Simulation summary

CHGNet 0.3.0 (machine-learned potential) run on Hg2SSe in P-4m2 finished: compression modulus = 44 GPa
rev-vdW-DF2 run on Ge2As2Te5 in P-3m1, no. 164, +3% biaxial strain in the (0001) plane finished: energy relative to the unstrained structure = 12.59 meV per atom, mean in-plane stress σ∥ (positive = tensile) = 2.346 GPa
DFT (PBEsol) run on InGaAlSb3 in Cm, Cm order with 57% unlike pairs finished: average volume per atom = 30.8 A^3/atom
DFT-LDA run on molybdenum monoarsenide in I41md, no. 109 finished: average volume per atom = 15.7 A^3/atom
r2SCAN meta-GGA run on normal spinel manganese gallate (remark: not the ground state) finished: magnetic moment per atom = 0.71 μ_B/atom
DFT (PBE) run on Y2TaPO8 in Cm finished: ρ = 6.050 g cm⁻³, average nearest-neighbour interatomic distance = 1.883 Å, length of lattice vector a = 14.69 Å, b = 3.765 Å, lattice constant c = 5.149 Å, interaxial angle β in the conventional cell = 93.61 degrees
DFT-LDA run on InLiO in P4/mmm, no. 123 finished: D(E) averaged from about 0.4 eV below to about 0.4 eV above EF = 0.155 states/eV per atom
PET-OMat-S (machine-learned potential) run on ScAlPAs in Pmn21, no. 31 finished: heat of formation = -0.75 eV/atom